Simulation summary

crystal & system & theory & remark & result \\
\hline
polar orthorhombic (Pca21) ZrO2 with Er on 6.25% of the cation sites and compensating vacancies on 1.56% of the O sites & (001) film at -2% biaxial strain, one quasi-random Zr30Er2O63 cell, uniform polarization reversal with the polar and spacer layers swapping roles & r²SCAN & not checked against measurements & ΔEsw (switching barrier) 36.9 meV per formula unit; end-point energy difference of the switching path (final minus initial) at fixed dopant arrangement 20.6 meV per formula unit; half of the polarisation reversal 2P_s along the c-axis 52.2 μC/cm2 \\
Ce-alloyed polar Pca2₁ ZrO2 with Ce on 6.25% of cation sites & (001) film at +2% biaxial strain, one quasi-random Zr30Ce2O64 cell, uniform polarization reversal with the polar and spacer layers swapping roles & r2SCAN+rVV10 & not checked against measurements; the band's highest image may be no saddle & ΔEsw (switching barrier) 30.9 meV per formula unit \\
wurtzite ZnO with Zr on 4.17% of the cation sites and compensating vacancies on 4.17% of the cation sites & stress-free, one quasi-random Zn44Zr2O48 cell, lowest unconstrained path found for polarization reversal in 48 formula units & r²SCAN & not checked against measurements & ΔEsw (switching barrier) 61.4 meV per formula unit \\
polar orthorhombic (Pca21) Hf0.5Zr0.5O2 with Er on 6.25% of the cation sites and compensating vacancies on 1.56% of the O sites & (111) film at +2% biaxial strain, one quasi-random Hf15Zr15Er2O63 cell, uniform polarization reversal through the tetragonal structure & HSE06 on r2SCAN+rVV10 geometries & not checked against measurements & ΔEsw (switching barrier) 33.7 meV per formula unit \\
Ce-alloyed polar Pca2₁ Hf0.5Zr0.5O2 with Ce on 6.25% of cation sites & (001) film at +3% biaxial strain, one quasi-random Hf15Zr15Ce2O64 cell, uniform polarization reversal through the tetragonal structure & GGA-PBEsol & not checked against measurements; the tetragonal structure is no minimum here, so the path may pass by others & ΔEsw (switching barrier) 35.9 meV per formula unit; end-point energy difference of the switching path (final minus initial) at fixed dopant arrangement 2.9 meV per formula unit; half of the polarisation reversal 2P_s along the c-axis 39.4 μC/cm2 \\
polar orthorhombic (Pca21) ZrO2 with N on 3.12% of the anion sites and compensating vacancies on 1.56% of the O sites & (111) film at 0% biaxial strain, Zr32O61N2 cell, uniform polarization reversal with oxygen crossing the cation planes, through Pbcm & HSE06 on r2SCAN+rVV10 geometries & not checked against measurements & ΔEsw (switching barrier) 176.3 meV per formula unit \\
Mg/Mo co-substituted wurtzite GaN with cation-site fractions of 25% Mg and 8.33% Mo & stress-free, one quasi-random Ga32Mg12Mo4N48 cell, uniform polarization reversal through the layered hexagonal structure & GGA-PBEsol & not checked against measurements; an electronic state is unsure; a structure has almost no gap, so the k-mesh may be too coarse & ΔEsw (switching barrier) 236.2 meV per formula unit; end-point energy difference of the switching path (final minus initial) at fixed dopant arrangement 17.8 meV per formula unit \\
polar Pca2₁ HfO2 with cation-site fractions of 6.25% Mg and 6.25% W & stress-free, one quasi-random Hf28Mg2W2O64 cell, lowest unconstrained path found for polarization reversal in 32 formula units & GGA-PBEsol & not checked against measurements & ΔEsw (switching barrier) 46.8 meV per formula unit \\
w-AlN with 6.25% Si and 2.08% compensating vacancies on the cation sublattice & (0001) film at +3% biaxial strain, one quasi-random Al44Si3N48 cell, uniform polarization reversal through the layered hexagonal structure & HSE06 on r2SCAN+rVV10 geometries & not checked against measurements & ΔEsw (switching barrier) 205.9 meV per formula unit \\
Be/Zr co-substituted wurtzite GaN with cation-site fractions of 8.33% Be and 8.33% Zr & stress-free, one quasi-random Ga40Be4Zr4N48 cell, uniform polarization reversal through the layered hexagonal structure & r2SCAN+rVV10 & not checked against measurements & ΔEsw (switching barrier) 365.0 meV per formula unit; end-point energy difference of the switching path (final minus initial) at fixed dopant arrangement -6.0 meV per formula unit; half of the polarisation reversal 2P_s along the c-axis 129.7 μC/cm2 \\
ferroelectric orthorhombic Hf0.5Zr0.5O2 (space group Pca21) with 6.25% of the anion sites occupied by S & stress-free, one quasi-random Hf16Zr16O60S4 cell, uniform polarization reversal with the polar and spacer layers swapping roles & HSE06 on r2SCAN+rVV10 geometries & not checked against measurements; may be too low, as this method's own top may lie elsewhere & ΔEsw (switching barrier) 81.1 meV per formula unit \\
polar orthorhombic (Pca21) HfO2 with Sc on 12.5% of the cation sites and compensating vacancies on 3.12% of the O sites & (001) film at -2% biaxial strain, one quasi-random Hf28Sc4O62 cell, uniform polarization reversal with oxygen crossing the cation planes, through Pbcm & r²SCAN & not checked against measurements; includes an atom's hop to another site & ΔEsw (switching barrier) 157.2 meV per formula unit; end-point energy difference of the switching path (final minus initial) at fixed dopant arrangement 7.1 meV per formula unit; half of the polarisation reversal 2P_s along the c-axis 71.7 μC/cm2 \\
Zn/Ti co-substituted wurtzite GaN with cation-site fractions of 16.7% Zn and 16.7% Ti & (0001) film at 0% biaxial strain, one quasi-random Ga32Zn8Ti8N48 cell, uniform polarization reversal through the layered hexagonal structure & HSE06 on r2SCAN+rVV10 geometries & not checked against measurements & ΔEsw (switching barrier) 418.6 meV per formula unit \\
Li/Y co-substituted wurtzite ZnO with cation-site fractions of 8.33% Li and 8.33% Y & stress-free, one quasi-random Zn40Li4Y4O48 cell, lowest unconstrained path found for polarization reversal in 48 formula units & GGA-PBEsol & not checked against measurements & ΔEsw (switching barrier) 42.0 meV per formula unit \\
polar orthorhombic (Pca21) HfO2 with Y on 6.25% of the cation sites and compensating vacancies on 1.56% of the O sites & (001) film at -1% biaxial strain, one quasi-random Hf30Y2O63 cell, uniform polarization reversal with the polar and spacer layers swapping roles & LDA & not checked against measurements & ΔEsw (switching barrier) 60.8 meV per formula unit; end-point energy difference of the switching path (final minus initial) at fixed dopant arrangement 21.4 meV per formula unit; half of the polarisation reversal 2P_s along the c-axis 53.8 μC/cm2 \\
Mg/Hf co-substituted wurtzite Al0.75Sc0.25N with cation-site fractions of 8.33% Mg and 8.33% Hf & stress-free, one quasi-random Al28Sc12Hf4Mg4N48 cell, uniform polarization reversal through the layered hexagonal structure & r2SCAN+rVV10 & not checked against measurements & ΔEsw (switching barrier) 52.0 meV per formula unit; end-point energy difference of the switching path (final minus initial) at fixed dopant arrangement 5.8 meV per formula unit; half of the polarisation reversal 2P_s along the c-axis 104.5 μC/cm2 \\
wurtzite ZnS doped with 41.7% Mg on the cation sites & stress-free, one quasi-random Zn28Mg20S48 cell, uniform polarization reversal through the layered hexagonal structure & r²SCAN & not checked against measurements & ΔEsw (switching barrier) 236.6 meV per formula unit; end-point energy difference of the switching path (final minus initial) at fixed dopant arrangement -0.1 meV per formula unit \\
polar orthorhombic (Pca21) HfO2 with Ca on 6.25% of the cation sites and compensating vacancies on 3.12% of the O sites & (111) film at -2% biaxial strain, one quasi-random Hf30Ca2O62 cell, lowest unconstrained path found for polarization reversal in 32 formula units & LDA & not checked against measurements & ΔEsw (switching barrier) 26.6 meV per formula unit \\
Al- and H-doped o-ZrO2 (Pca2₁), Al on 3.12% of cation sites and H on 1.56% of anion sites & stress-free, one quasi-random Zr31AlO63H cell, lowest unconstrained path found for polarization reversal in 32 formula units & r2SCAN+rVV10 & not checked against measurements & ΔEsw (switching barrier) 33.5 meV per formula unit \\
polar orthorhombic (Pca21) ZrO2 with N on 1.56% of the anion sites and H on 1.56% of the anion sites & stress-free, Zr32O62NH cell, lowest unconstrained path found for polarization reversal in 32 formula units & r2SCAN+rVV10 & not checked against measurements; its saddle is one of uniform reversal & ΔEsw (switching barrier) 37.9 meV per formula unit \\
wurtzite Al0.75Sc0.25N alloyed with Be at 2.08% of the metal sites and O at 2.08% of the non-metal sites & stress-free, one quasi-random Al35Sc12BeN47O cell, lowest unconstrained path found for polarization reversal in 48 formula units & GGA-PBEsol & not checked against measurements & ΔEsw (switching barrier) 63.5 meV per formula unit \\
ferroelectric orthorhombic Hf0.5Zr0.5O2 (space group Pca21) with 1.56% of the anion sites occupied by Se & stress-free, one quasi-random Hf16Zr16O63Se cell, lowest unconstrained path found for polarization reversal in 32 formula units & LDA & not checked against measurements & ΔEsw (switching barrier) 46.4 meV per formula unit \\
polar orthorhombic (Pca21) HfO2 with Sc on 6.25% of the cation sites and compensating vacancies on 1.56% of the O sites & (001) film at +2% biaxial strain, one quasi-random Hf30Sc2O63 cell, lowest unconstrained path found for polarization reversal in 32 formula units & r2SCAN+rVV10 & not checked against measurements; the path passes a structure below both polar states & ΔEsw (switching barrier) 15.3 meV per formula unit \\
polar orthorhombic (Pca21) HfO2 with Y on 12.5% of the cation sites and compensating vacancies on 3.12% of the O sites & (001) film at -2% biaxial strain, one quasi-random Hf28Y4O62 cell, uniform polarization reversal with oxygen crossing the cation planes, through Pbcm & GGA-PBEsol & not checked against measurements & ΔEsw (switching barrier) 187.3 meV per formula unit; end-point energy difference of the switching path (final minus initial) at fixed dopant arrangement 21.3 meV per formula unit; half of the polarisation reversal 2P_s along the c-axis 71.2 μC/cm2 \\
polar Pca2₁ HfO2 with cation-site fractions of 3.12% Y and 3.12% P & stress-free, one quasi-random Hf30YPO64 cell, uniform polarization reversal with oxygen crossing the cation planes, through Pbcm & GGA-PBEsol & not checked against measurements & ΔEsw (switching barrier) 171.4 meV per formula unit; end-point energy difference of the switching path (final minus initial) at fixed dopant arrangement 3.2 meV per formula unit; half of the polarisation reversal 2P_s along the c-axis 74.0 μC/cm2 \\
Be/Sn co-substituted wurtzite GaN with cation-site fractions of 4.17% Be and 4.17% Sn & stress-free, one quasi-random Ga44Be2Sn2N48 cell, lowest unconstrained path found for polarization reversal in 48 formula units & r2SCAN+rVV10 & not checked against measurements & ΔEsw (switching barrier) 115.5 meV per formula unit \\
wurtzite GaN with Sr on 12.5% of the cation sites and Zr on 12.5% of the cation sites & stress-free, one quasi-random Ga36Sr6Zr6N48 cell, lowest unconstrained path found for polarization reversal in 48 formula units & HSE06 on r2SCAN+rVV10 geometries & not checked against measurements & ΔEsw (switching barrier) 63.3 meV per formula unit \\
Ca/Hf co-substituted wurtzite GaN with cation-site fractions of 8.33% Ca and 8.33% Hf & (0001) film at +2% biaxial strain, one quasi-random Ga40Ca4Hf4N48 cell, uniform polarization reversal through the layered hexagonal structure & r²SCAN & not checked against measurements & ΔEsw (switching barrier) 350.0 meV per formula unit; end-point energy difference of the switching path (final minus initial) at fixed dopant arrangement 11.2 meV per formula unit; half of the polarisation reversal 2P_s along the c-axis 114.9 μC/cm2 \\
polar orthorhombic (Pca21) HfO2 with Al on 12.5% of the cation sites and compensating vacancies on 3.12% of the O sites & (001) film at -2% biaxial strain, one quasi-random Hf28Al4O62 cell, uniform polarization reversal with the polar and spacer layers swapping roles & r2SCAN+rVV10 & not checked against measurements; a more distorted form of the stress-free polar phase is lower & ΔEsw (switching barrier) 18.3 meV per formula unit; end-point energy difference of the switching path (final minus initial) at fixed dopant arrangement -26.5 meV per formula unit; half of the polarisation reversal 2P_s along the c-axis 35.1 μC/cm2 \\
Al- and Cl-doped o-Hf0.5Zr0.5O2 (Pca2₁), Al on 6.25% of cation sites and Cl on 3.12% of anion sites & stress-free, one quasi-random Hf15Zr15Al2O62Cl2 cell, lowest unconstrained path found for polarization reversal in 32 formula units & r²SCAN & not checked against measurements & ΔEsw (switching barrier) 29.3 meV per formula unit \\
Pca2₁ ZrO2 & (011) film at 0% biaxial strain, uniform polarization reversal with the polar and spacer layers swapping roles & r2SCAN+rVV10 & not checked against measurements & ΔEsw (switching barrier) 43.4 meV per formula unit; half of the polarisation reversal 2P_s along the c-axis 53.7 μC/cm2; out-of-plane spontaneous polarization 37.9 μC/cm2 \\
polar Pca2₁ ZrO2 with cation-site fractions of 3.12% Ge and 3.12% Sn & stress-free, one quasi-random Zr30GeSnO64 cell, uniform polarization reversal through the tetragonal structure & HSE06 on r2SCAN+rVV10 geometries & not checked against measurements & ΔEsw (switching barrier) 23.3 meV per formula unit \\